Simulation summary

With r2SCAN with HSE06's shift, we obtain for amorphous silicon aluminum oxynitride (Si₀.₇₃Al₀.₂₇O₁.₀₃₂N₀.₅₅₆) (remark: a learned potential made the glass) a calculated Tauc gap of 5.27 eV and a refractive index at 633 nm of 1.735.
With r2SCAN, we obtain for amorphous Si41B28Y16Al15 oxide (remark: a learned potential made the glass) a static dielectric constant of 6.51.
Calculations on 19Bi2O3·36.9PbO·44TeO2 glass with r2SCAN with HSE06's shift (remark: a learned potential made the glass) yield a calculated Tauc gap of 3.22 eV and a refractive index at 633 nm of 2.253.
With r2SCAN, we obtain for amorphous Zn₀.₈Sn₀.₁₂Hf₀.₀₈O₁.₂ (remark: a learned potential made the glass) a static dielectric constant of 14.6.
With r2SCAN, we obtain for amorphous Si₀.₇B₀.₃O₁.₈₅ (remark: a learned potential made the glass) a static dielectric constant of 3.66.
Calculations on amorphous Te₀.₈₉As₀.₁₁ with r2SCAN+rVV10 (remark: a learned potential made the glass) yield a density of 5.690 g/cm³, a Young's modulus of 19.5 GPa, a mean coordination of 2.36, a mean bond length of 2.813 Å and a formation energy of 0.124 eV/atom.
Calculations on amorphous Hf₀.₆₂Si₀.₂₅Zr₀.₁₃Ox with r2SCAN+rVV10 (remark: a learned potential made the glass) yield a density of 6.903 g/cm³, a Young's modulus of 120 GPa, a mean coordination of the cations of 5.73, a mean bond length of 2.022 Å and a formation energy of -3.49 eV/atom.
Calculations on amorphous Se₀.₄₂₉S₀.₃₅₁Ge₀.₂₂ with HSE06 (remark: a learned potential made the glass) yield a calculated gap without tail states of 2.71 eV.
With r2SCAN+rVV10, we obtain for amorphous Te₀.₆₄Ge₀.₂₂Ga₀.₁₄ (remark: a learned potential made the glass) a density of 5.378 g/cm³, a Young's modulus of 25.1 GPa, a mean coordination of 2.88, a mean bond length of 2.671 Å and a formation energy of -0.0689 eV/atom.
Calculations on amorphous In70Sn30 oxide with r2SCAN+rVV10 (remark: a learned potential made the glass) yield a density of 6.719 g/cm³, a Young's modulus of 110 GPa, a mean coordination of the cations of 5.69, a mean bond length of 2.130 Å and a formation energy of -1.77 eV/atom.
With r2SCAN+rVV10, we obtain for amorphous Hf₀.₇₂Ba₀.₂₈O₁.₇₂ (remark: a learned potential made the glass) a density of 7.983 g/cm³, a Young's modulus of 101 GPa, a mean coordination of the cations of 6.52, a mean bond length of 2.330 Å and a formation energy of -3.63 eV/atom.
Calculations on amorphous Y₀.₅₆Al₀.₂₈Zr₀.₁₆O₁.₅₈ with r2SCAN (remark: a learned potential made the glass) yield a static dielectric constant of 17.1.